Calculations on the gas-phase reaction SiMe3(NHMe) → SiMe3 + NHMe with PBE0-D3(BJ) yield a reactant Si-N distance to the leaving group of 1.729 Å, a Σ(Wiberg-Mayer bond orders) to the leaving ligand of 0.87, a relaxed force constant of the cleaved bond, before cleavage of 378 N/m, a net Bader charge on the leaving group in the reactant of -0.79 e and an electronic dissociation energy to unrelaxed fragments of 421 kJ mol⁻¹.